DFT results

amorphous In-Ga-Zn-O (In:Ga:Zn = 5:1:3), hydroxyl's O at interstitial H (charge -1; with two electrons trapped on metals)
functional: r²SCAN ΔSCF
remark: a learned potential made the glass; without the cell's charged background, about 0.2 eV higher per unit of positive charge; most sites may ionize in a larger cell; some sites aren't minima in HSE06; most sites include a lasting rearrangement of the glass; most sites are probably less stable than at charge +1
O 1s core-level shift (CLS) averaged over 16 sites and referenced to the mean O binding energy in the defect-free film: 1.16 eV
XPS binding-energy shift of O 1s from the oxygen average in the defect-free film (lowest value among 16 sites): 0.29 eV
O 1s core-level shift (CLS) from the mean O 1s BE of the defect-free film, maximum across 16 sites: 2.03 eV
mean O 1s binding-energy shift of the 6 sites coordinated by 2 In and 1 Zn, referenced to the mean for O in the defect-free film: 1.01 eV
mean O 1s binding energy of the 3 sites bound to 3 In minus that of all O atoms in the defect-free film: 1.03 eV